DFT results

Formula  Case  Method  Remark  Result
hydrogen interfacial diffusion at the coincidence-lattice interface of Rh(111) against N-terminated WC-type TaN(0001)  16:13 coincidence cell, rotation angle 13.9°, TaN strained by 1.5% and 1.5%  GGA-PBEsol  the same calculation in r2SCAN missed its lab check; an idealized interface  energy of the substitutional H above the most stable state of H there 0.06 eV; energy of the interstitial H above the most stable state of H there 0.00 eV
amorphous Al2O3 on amorphous SiO2  O atom (bonded to 1 Si at 1.66 Å and 2 Al at 1.79 to 1.93 Å; 3.3 Å from the defect's centre; 0.2 Å into the amorphous Al2O3 from the interface) at an O vacancy with added 2 H (charge 0; 0.8 Å into the amorphous Al2O3 from the interface) in a stack  HSE06 ΔSCF  atoms' shifts narrowly missed their lab check; one small model of the interface  core-level O 1s binding-energy shift (relative to the same atom without the defect) -0.24 eV
Si3Ge:P (host space group P-4m2, [P] = 3.8×10²⁰ cm⁻³, 1.04% of Si sites)  ordered alloy, periodic array of neutral dopants, site next to 4 Si, undoped r2SCAN lattice, site symmetry -42m, no SOC  HSE06 on r²SCAN geometries  not checked against measurements; another form is close in energy, and other methods may prefer it; the sampled k-points may miss some valleys  Fermi level above the conduction band edge 0.300 eV
one additional He atom incorporated in an amorphous TaN matrix  model-averaged, top saddle of the lowest-energy percolating diffusion path  r²SCAN  a learned potential made the glass  distance from He to the nearest host atom 1.88 Å; coordination number of He 3.7